At the rev-vdW-DF2 level, an ultrathin sheet of orthorhombic GeSe (3 layers) (remark: doubtful) shows a cleaving energy of 0.5 J/m². At the PBE+D3(BJ) level, YLuCl6 [C2] shows a mean clamped-ion dielectric constant of 2.965. At the PBE+D3(BJ) level, an ultrathin sheet of CuInTe2 [P-4m2] (1 layer) shows a cleaving energy of 0.5 J/m². According to WC, θ-TaN has a near-Fermi-level density of states (DOS, window half-width ≈ 0.4 eV) of 0.054 states/eV per atom.